According to DFT (r2SCAN), B6P3AsSb2 (space group #8) has a lattice constant a of 11.25 Å, a lattice constant b of 3.400 Å and a lattice constant c of 9.677 Å.
According to HSE12s+SOC, a Sn_Bi center in Cs3Bi2 (space group #15) (25% Sn) has a density of states within about 0.4 eV of the Fermi level of 0.593 states/eV per atom.
At the r2SCAN+D3(BJ) level, the (100) surface of GaAl4P4As (space group Imm2) (5.8 Å film) shows an ionization potential of 5.67 eV.
According to BEEF-vdW, CsRbV2N4 (space group F-43m) has a bulk modulus of 100 GPa.
At the DFT (PBEsol) level, the (010) surface of yttrium niobate (space group #13) (5.4 Å film) shows a surface energy of 1.42 J/m².
According to DFT (r2SCAN), CsHg2TlTe3Se (space group P1) has a volume of 40.7 Å³ per atom.
At the DFT (r2SCAN) level, Li2BeGe (space group #44) shows a bulk modulus of 61 GPa.
According to hybrid DFT (HSE06), BaSrPtO3 (space group #12) has a calculated widest gap near the Fermi level of 2.118 eV and a calculated gap between filled and empty levels of 2.118 eV.
According to hybrid DFT (HSE06), La6MoO12 (space group R-3) has an energy of formation of -3.27 eV per atom.
According to HISS, the (100) surface of MgZn2Te3 (space group #119) (10.9 Å film) has a calculated smallest direct gap of 3.061 eV.
According to AM05, a neutral Ti_Au center in TiAu2Sn (space group #123) (32-atom cell, from the pure elements) (remark: doubtful: it includes the strain energy of another functional's geometry) has a defect formation energy of -0.33 eV.
According to HSEsol, a 2D sheet of titanium dichloride (space group #12) (2 layers) has an electron affinity of 4.24 eV.